hybrid DFT (HSE06) run on monoclinic BaLaZnTaO₆ (space group Pc, monoclinic) finished: net magnetic moment = 0.0 μB per atom
DFT (r2SCAN) run on D022 TaPd₃, (112) facet finished: work function = 4.9 eV
r2SCAN+U run on tetragonal iron aluminate (FeAl₂O₄) (space group I4₁/amd, tetragonal) finished: bulk modulus = 206 GPa [measured: FeAl2O4 (Fd-3m): bulk modulus 211 GPa]
HSEsol run on trigonal Hg₂₀BeS₂₁ (space group P3, trigonal) finished: net magnetic moment = 0.0 μB per atom